Calculated properties

- Ta4Mo3 (space group I4/mmm): HSE06 electronic density of states near the Fermi level (within about 0.4 eV) 0.766 states/eV per atom
- MgSnIn₄S₈ (space group R3m, rhombohedral), Si_{In} center (4-fold site), substituted fraction x = 1/8: GGA-PBEsol electronic density of states near the Fermi level (within about 0.4 eV) 0.205 states/eV per atom
- MgPt₂ (space group I4₁/amd, tetragonal): OFR2 electronic density of states near the Fermi level (within about 0.4 eV) 0.469 states/eV per atom
- Ta₂W₂MoRu₅ (space group P2/m, monoclinic): mBEEF electronic density of states near the Fermi level (within about 0.4 eV) 0.620 states/eV per atom
- Ti₃Ir₂CoGa₂Al (space group Amm2, orthorhombic): LDA electronic density of states near the Fermi level (within about 0.4 eV) 0.634 states/eV per atom, spin polarization around the Fermi energy 0.81 %, largest atomic spin magnetic moment 0.135 μB
- Si₅C₃ (space group P3m1, trigonal), V_{C}× center (site 2 of 3), 32-atom simulation cell: HISS electronic density of states near the Fermi level (within about 0.4 eV) 0.080 states/eV per atom
- Zr₄AlAs (space group P4/mcc, tetragonal), V_{As}× center, 24-atom simulation cell: AM05 electronic density of states near the Fermi level (within about 0.4 eV) 0.876 states/eV per atom
- Zr₆IrSb₂ (space group P6̄2m, hexagonal): HSE06 electronic density of states near the Fermi level (within about 0.4 eV) 0.540 states/eV per atom
- Ti₈PbO₉ (space group R3m, rhombohedral), close dopant pair: GFN1-xTB (tight binding) electronic density of states near the Fermi level (within about 0.4 eV) 1.713 states/eV per atom
- Sr4PdZn3 (space group Pmm2), neutral Zn interstitial, 32-atom cell: GGA-PBEsol electronic density of states near the Fermi level (within about 0.4 eV) 0.657 states/eV per atom
- beta-MoB₂ (space group R3̄m, rhombohedral), Se_{B} center (site 1 of 2), substituted fraction x = 1/16: r2SCAN+SOC electronic density of states near the Fermi level (within about 0.4 eV) 0.252 states/eV per atom
- Ta₂Mo₅C₃N₄ (space group P6̄m2, hexagonal): LDA electronic density of states near the Fermi level (within about 0.4 eV) 0.423 states/eV per atom
- Li3LaNb4O12 (space group Im-3), Zn substituting for Li, 1 in 6: r2SCAN+SOC electronic density of states near the Fermi level (within about 0.4 eV) 0.239 states/eV per atom
- Pd2Zn3 (space group R-3m), Hg substituting for Zn (next to 6 Pd and 8 Zn), 1 in 21: r2SCAN+SOC (remark: doubtful) electronic density of states near the Fermi level (within about 0.4 eV) 0.215 states/eV per atom
- Y₈CTe₃S₃ (space group R3̄m, rhombohedral), Se_{S} center, substituted fraction x = 1/6: LDA electronic density of states near the Fermi level (within about 0.4 eV) 0.464 states/eV per atom
- LaHf₂Ir₂ (space group I4/mmm, tetragonal): WC electronic density of states near the Fermi level (within about 0.4 eV) 0.803 states/eV per atom